DFT results

Q: What does CHGNet 0.3.0 (machine-learned potential) give for CdSnS$_{2}$ [C2/m] (-2.4% (001) biaxial strain)?
A: The frequency of the lowest Γ-point optical mode (negative values denote imaginary frequencies) is -71.36 cm^-1.